DFT results

GGA-PBEsol predicts that Nb2AsP (Pmn21) has a cell volume per atom of 16.6 Å³/atom.

r²SCAN+U+rVV10 predicts that SnCo2NiO6 (#12) has a density ρ of 6.25 g/cc and an energy above the convex hull of competing phases of 132 meV atom⁻¹.